DFT results

Q: What does r2SCAN meta-GGA give for Ga incorporated on the Cd sublattice (Ga_Cd) (site 1 of 5) in HgCd5S3Se3 (Cm) (1/15 substitution)?
A: The length of lattice vector a is 15.73 Å, the lattice constant b is 4.252 Å, the c-axis lattice parameter is 10.12 Å, the doped-site bond distance d_avg, averaged over the 4 nearest neighbours is 2.417 Å and the volume change per atom is -0.173 %.

Q: What does GGA-PBEsol give for Cr incorporated on the Au sublattice (Cr_Au) in L10 CuAu (1/16 substitution)?
A: The electronic DOS in a window of about ±0.4 eV centered on the Fermi energy is 0.310 states/eV per atom, the spin polarization around the Fermi energy is -2.53 % and the largest local magnetic moment (spin contribution) is 3.366 Bohr magnetons.

Task: estimate the BEEF-vdW result for In substituting for Ge in MgLu2Ge2 (P4/mbm) (1 in 12).
Answer: electronic DOS in a window of about ±0.4 eV centered on the Fermi energy 0.339 states/eV per atom

Task: estimate the r2SCAN meta-GGA result for Al substituting for Co in La5Co2Te (Fmmm) (1 in 8).
Answer: electronic DOS in a window of about ±0.4 eV centered on the Fermi energy 0.948 states/eV per atom

Q: What does r2SCAN+rVV10 give for 3R-lithium titanium disulfide (R-3m)?
A: The electronic DOS in a window of about ±0.4 eV centered on the Fermi energy is 0.533 states/eV per atom.

Q: What does DFT-LDA give for ScLaI2Br2 (Pm) (remark: doubtful: it includes the strain energy of another functional's geometry)?
A: The energy of mixing ΔE_mix (reference states: ScIBr and LaIBr, both in space group P21/m) is 27.09 meV atom⁻¹.

Task: estimate the optPBE-vdW result for a neutral vacancy on the Mg sublattice (V_Mg) in In4La3Mg2 (C2/m) (pure-element reservoirs, 36-atom supercell) (remark: doubtful: it includes the strain energy of another functional's geometry).
Answer: formation enthalpy 1.09 eV

Task: estimate the GGA-PBEsol result for Ti6Rh8NiPd (I4/mmm).
Answer: cell volume per atom 14.1 Å3/atom

Task: estimate the HSE03 result for NiSn4Sb5 (Fmmm).
Answer: computed band gap Eg 0.00 eV

Task: estimate the DFT-LDA result for PbC2N2S2 (C2/c).
Answer: computed largest spacing between adjacent energy levels near the Fermi level 2.530 eV and computed ε(lowest unoccupied) − ε(highest occupied) 2.530 eV

Task: estimate the GGA-PBEsol result for S incorporated on the O sublattice (S_O) (site 2 of 4) in sodium orthogermanate (Na4GeO4) (P-1) (1/16 substitution).
Answer: substitutional energy 2.21 eV

Q: What does r2SCAN meta-GGA give for Ti5HfN5 (C2/m)?
A: The length of lattice vector a is 9.590 Å, the lattice constant b is 4.315 Å, the c-axis lattice parameter is 6.042 Å and the conventional-cell β is 108.6 deg.

Task: estimate the r2SCAN meta-GGA result for the (010) face of RuSr3C4 (C2/m) (film 3.7 angstroms in thickness).
Answer: valence band maximum below the vacuum level 2.03 eV

Q: What does r2SCAN+SOC give for Y2ScZn (P4mm)?
A: The electronic DOS in a window of about ±0.4 eV centered on the Fermi energy is 1.173 states/eV per atom.

Q: What does HSE06 hybrid DFT give for TaGaBaO5 (C2/c)?
A: The minimum atomic pair distance r_min is 1.855 Å.

Task: estimate the SevenNet-0 (machine-learned potential) result for ZnPtSr2 (P21/m).
Answer: cell volume per atom 29.0 Å3/atom